Relaxed structures from a DFT study of gaseous TeH(NEt2); name: (diethylamido)hydridotellurium

They can include metastable forms and fragments. An ion may have rearranged or come apart. Learned potentials proposed many of the starting structures.

The neutral form of TeH(NEt2) (4 C, 11 H, 1 N and 1 Te atoms, singlet), relaxed in ωB97X-D3(BJ):
17
pbc="F F F"
Te -0.216 2.348 0.347
H -0.039 2.375 -1.313
C -1.649 -0.475 -1.327
C -1.472 -0.312 0.181
N -0.244 0.363 0.611
C 0.985 -0.365 0.29
C 2.153 0.017 1.189
H -0.835 -1.069 -1.771
H -1.672 0.505 -1.83
H -2.598 -0.988 -1.549
H -1.48 -1.306 0.665
H -2.323 0.249 0.597
H 0.76 -1.437 0.43
H 1.275 -0.244 -0.774
H 1.888 -0.132 2.247
H 2.435 1.072 1.052
H 3.033 -0.603 0.955

The cation of TeH(NEt2) (4 C, 11 H, 1 N and 1 Te atoms, charge +1, doublet), relaxed in ωB97X-D3(BJ):
17
pbc="F F F"
Te 0.212 -1.755 -1.467
H -0.14 -0.835 -2.796
C 0.252 -1.839 1.621
C -0.245 -0.474 1.187
N -0.322 -0.3 -0.267
C -0.669 1.038 -0.766
C 0.57 1.896 -1.011
H -0.412 -2.648 1.275
H 0.268 -1.889 2.719
H 1.282 -2.03 1.277
H -1.258 -0.28 1.581
H 0.409 0.326 1.574
H -1.261 0.924 -1.686
H -1.323 1.497 -0.009
H 1.169 2.009 -0.095
H 0.26 2.898 -1.341
H 1.208 1.46 -1.795

The anion of TeH(NEt2) (4 C, 11 H, 1 N and 1 Te atoms, charge -1, doublet), relaxed in ωB97X-D3(BJ):
17
pbc="F F F"
Te -0.901 3.349 1.488
H -1.408 3.132 -0.08
C -1.787 -1.752 0.755
C -1.067 -0.528 0.201
N 0.333 -0.777 -0.016
C 1.004 0.38 -0.546
C 2.486 0.124 -0.785
H -1.338 -2.058 1.713
H -2.853 -1.534 0.93
H -1.713 -2.604 0.06
H -1.175 0.345 0.883
H -1.541 -0.192 -0.746
H 0.851 1.234 0.151
H 0.507 0.706 -1.485
H 2.983 1.03 -1.172
H 2.637 -0.694 -1.509
H 2.982 -0.162 0.156
